First-principles data

Crystal & System & Functional & Remark & Result \\
\hline
tetragonal (P4mm) PbTiO$_{3}$(001) sandwiched between SrO-terminated SrRuO$_{3}$(001) electrodes under short-circuit conditions & 17 cation planes thick, ending in TiO2, at -2% biaxial strain, cubic perovskite SrRuO3 strained to fit the film, abrupt single-domain model, at the interface that the polarization points away from & r²SCAN+rVV10 & not checked against measurements & Ti(film)–Sr(electrode) contacts per unit interface area 27.7 per nm²; closest Ti(film)···Sr(electrode) contact 3.37 Å; mean separation of film Ti and electrode Sr atoms in contact across the interface 3.37 Å \\
tetragonal (P4mm) PbTiO$_{3}$(001) sandwiched between SrO-terminated SrMoO$_{3}$(001) electrodes under short-circuit conditions & 17 cation planes thick, ending in TiO2, cubic perovskite SrMoO3 strained to fit the film, abrupt single-domain model, at the interface that the polarization points away from & r²SCAN+rVV10 & not checked against measurements & Ti(film)–Sr(electrode) contacts per unit interface area 26.6 per nm²; closest Ti(film)···Sr(electrode) contact 3.36 Å; mean separation of film Ti and electrode Sr atoms in contact across the interface 3.36 Å; Pb(film)–Sr(electrode) contacts per unit interface area 6.6 per nm²; closest Pb(film)···Sr(electrode) contact 4.05 Å; mean separation of film Pb and electrode Sr atoms in contact across the interface 4.05 Å \\
a shorted capacitor of tetragonal (P4mm) BaTiO3 (001) between SrO-ended SrRuO3(001) electrodes & 17 cation planes thick, ending in TiO2, cubic perovskite SrRuO3 strained to fit the film, abrupt single-domain model, with Al in place of all the outermost cations at its top interface, polarized toward the top interface, reached by spontaneous reversal from the opposite polarity, at the interface that the polarization points away from & r²SCAN+rVV10 & not checked against measurements & Ti(film)–Sr(electrode) contacts per unit interface area 25.4 per nm²; closest Ti(film)···Sr(electrode) contact 3.40 Å; mean separation of film Ti and electrode Sr atoms in contact across the interface 3.40 Å; Ba(film)–Sr(electrode) contacts per unit interface area 6.4 per nm²; closest Ba(film)···Sr(electrode) contact 3.91 Å; mean separation of film Ba and electrode Sr atoms in contact across the interface 3.91 Å \\
a shorted capacitor of tetragonal (P4mm) PbZr0.5Ti0.5O3 (001) between SrO-ended SrNbO3(001) electrodes & 17 cation planes thick, ending in (Zr,Ti)O2, ordered alloy, cubic perovskite SrNbO3 strained to fit the film, abrupt single-domain model, at the interface that the polarization points away from & r²SCAN+rVV10 & not checked against measurements & Ti(film)–Sr(electrode) contacts per unit interface area 12.6 per nm²; closest Ti(film)···Sr(electrode) contact 3.42 Å; mean separation of film Ti and electrode Sr atoms in contact across the interface 3.42 Å \\